Calculated properties

crystal & symmetry & functional & result & measured \\
\hline
Pd4AuIn & P4/mmm & r2SCAN+rVV10 & crystal density 12.91 g/cm3; decomposition energy ΔE$_{d}$ (compound minus competing phases) 17 meV per atom; cohesion energy 4.40 eV atom⁻¹; density of states at the Fermi level 0.63 per eV per atom & - \\
Ni2ZnGe2 & P-3m1 & r2SCAN & crystal density 7.95 g/cm3; decomposition energy ΔE$_{d}$ (compound minus competing phases) 26 meV per atom; cohesion energy 3.91 eV atom⁻¹; density of states at the Fermi level 0.23 per eV per atom & - \\
Pd$_{8}$Zn$_{2}$Sb & C2/m, monoclinic & r2SCAN & crystal density 11.01 g/cm3; decomposition energy ΔE$_{d}$ (compound minus competing phases) 26 meV per atom; cohesion energy 3.88 eV atom⁻¹; density of states at the Fermi level 0.34 per eV per atom & - \\
eta-Ti$_{4}$Zn$_{2}$N & - & r2SCAN+rVV10 & crystal density 5.84 g/cm3; decomposition energy ΔE$_{d}$ (compound minus competing phases) 81 meV per atom; cohesion energy 4.71 eV atom⁻¹; density of states at the Fermi level 0.70 per eV per atom & - \\
Ni8As & I4/mmm & r2SCAN & crystal density 9.29 g/cm3; decomposition energy ΔE$_{d}$ (compound minus competing phases) 46 meV per atom; cohesion energy 4.49 eV atom⁻¹; density of states at the Fermi level 0.89 per eV per atom & - \\
Mg2CdTe3 & Cc & r2SCAN & crystal density 4.40 g/cm3; decomposition energy ΔE$_{d}$ (compound minus competing phases) 2 meV per atom; cohesion energy 2.78 eV atom⁻¹ & - \\
CsCl-type IrAl & - & r2SCAN+rVV10 & crystal density 13.67 g/cm3; decomposition energy ΔE$_{d}$ (compound minus competing phases) -138 meV per atom; cohesion energy 6.69 eV atom⁻¹; density of states at the Fermi level 0.18 per eV per atom & density 13.709 g/cm³ (X-ray) \\
Y$_{4}$N$_{3}$ & C2/m, monoclinic & r2SCAN & crystal density 5.49 g/cm3; decomposition energy ΔE$_{d}$ (compound minus competing phases) 33 meV per atom; cohesion energy 6.05 eV atom⁻¹; density of states at the Fermi level 0.30 per eV per atom & - \\
ZrTa2C & Cmmm & r2SCAN & crystal density 11.87 g/cm3; decomposition energy ΔE$_{d}$ (compound minus competing phases) 67 meV per atom; cohesion energy 7.78 eV atom⁻¹; density of states at the Fermi level 0.55 per eV per atom & - \\
platinum sesquisulfide & C2/m, monoclinic & r2SCAN+D4 & crystal density 8.57 g/cm3; decomposition energy ΔE$_{d}$ (compound minus competing phases) 209 meV per atom & - \\
CaPtGa$_{3}$ & I4mm, tetragonal & r2SCAN & crystal density 7.64 g/cm3; decomposition energy ΔE$_{d}$ (compound minus competing phases) 27 meV per atom; cohesion energy 3.98 eV atom⁻¹; density of states at the Fermi level 0.37 per eV per atom & - \\
NaSrAs & P$\bar{6}$2m, hexagonal & r2SCAN & crystal density 3.80 g/cm3; decomposition energy ΔE$_{d}$ (compound minus competing phases) -74 meV per atom; cohesion energy 2.98 eV atom⁻¹ & - \\